Formula; Space group; System; Theory; Remark; Result
rutile SnO2; P42/mnm; Co migration by the interstitial mechanism, path: the lowest for long-range travel along one line, charge +2; DFT (PBEsol); "the supercell may bias an open shell's anisotropy; not checked against measurements"; "lowest eigenvalue of the saddle-point elastic dipole tensor relative to the orientation-averaged ground state (positive for lattice expansion) 1.5 eV; second-largest eigenvalue of the migration dipole tensor P_sad − ⟨Pgs⟩, ground state averaged over its orientations, positive sign for dilation 1.5 eV; largest principal value of the saddle-point elastic dipole tensor relative to the orientationally averaged ground-state dipole tensor (positive for lattice expansion) 2.3 eV"
Langmuir–Hinshelwood step RhCl(PF₃)₂* + AlH₃* → Rh(PF₃)₂* + AlH₃Cl* on Rh(111); -; -; optB88-vdW//rev-vdW-DF2; this method puts whole depositions too far uphill; reaction energy with each species adsorbed separately -0.64 eV
amorphous In-Ga-Zn oxide (In:Ga:Zn = 2:2:1); -; Zn atom (bonded to 4 O at 1.88 to 2.13 Å), defect-free, quenched sample 6; r²SCAN with semicore states; "such values missed their lab check; a learned potential made the glass; the sign means little, as η is near 1"; QCC C_Q for Zn-67 -22.5 MHz
the gas-phase reaction Ir(acac)(CO)2 + NH3 → Ir(NH2)(CO)2 + Hacac; -; acac: acetylacetonato; r²SCAN-D4//PBE0-D3(BJ); not checked against measurements; reaction enthalpy at 298 K 129.1 kJ mol⁻¹
N replacing O, with added F, close to the interface of the a-SiO₂/a-InGaZnO₄ heterostructure, model no. 2; -; a-InGaZnO₄ side of interface 1, d = 6.4 Å; HSE06 hybrid DFT; one site in one model; net spin moment, q = +4 0.00 μB
regular C-C bond with added 2 F near the interface of SiO2 on the polar faces of 4H-SiC (model 4); -; 1.1 Å deep in 4H-SiC, interface 1, Si-face (0001) 4H-SiC/SiO₂; HSE06 hybrid DFT; "one site in one model; the passivant doesn't stay bonded at the defect; the defect moves or rebonds away from this site; this method missed its lab check"; Fermi contact term of the C-13 hyperfine interaction on the highest-spin-density atom, charge state -1 178.6 MHz
β-Si₃N₄(0001) surface with 6.0 NH₂/nm² and 6.0 NH/nm²; -; reaction N-H* + Hf(OMe)4 → N-Hf(OMe)3* + MeOH (first ligand exchange), 1.50 nm² supercell; r²SCAN+rVV10; -; "R(H-O) in the transition-state geometry, new bond 1.16 angstrom; R(Hf-N) in the transition-state geometry, new bond 2.19 angstrom; R(N-H) in the transition-state geometry, bond broken 1.36 angstrom; R(Hf-O) in the transition-state geometry, bond broken 2.28 angstrom; lower bound on the TS imaginary frequency 767 cm⁻¹"
clean Ru(0001); -; "C atom (bonded to O and 2 C, and to Ru of the surface; C-O 1.42 Å, C-C 1.44 to 1.50 Å, C-surface Ru 2.11 Å) of intact adsorbed hexafluoroacetylacetone (enol), θ = 0.99 nm⁻²"; RPBE ΔSCF on r²SCAN+rVV10 geometries; its lab check passed, but had no case like this; C 1s binding energy (referenced to the Fermi level, calibrated to one measured line) 285.83 eV